otherwise hydrogen-covered silicon (110) face, band of the antisymmetric stretch of H bonded to two Si (one mode per cell) at the reacting site after the step SiH2Cl* → SiH* + HCl(g) (at two bonded surface atoms (Ge-SiH2Cl and Ge-H)), 1.3 nm² surface cell
functional: r²SCAN+rVV10
remark: the product may have lower forms
harmonic frequency ω: 1597 cm^-1
harmonic frequency ω of the deuterated analog (D for H): 1130 cm^-1

low-cristobalite SiO₂(101) (single-silanol coverage: 4.9 nm⁻²), band of the rock of CH3 bonded to C (2 modes per cell) at the reacting site after the step O-H* + Ru(EtCp)(dmpd) → O-Ru(EtCp)* + Hdmpd (dmpd = 2,4-dimethylpentadienyl), 1.6 nm² surface cell
functional: r²SCAN+rVV10
remark: such values missed their lab check in r2SCAN+rVV10; the product may have lower forms
intensity-weighted average harmonic wavenumber: 1077 cm^-1
harmonic frequency ω of the deuterated analog (D for H): 889 cm^-1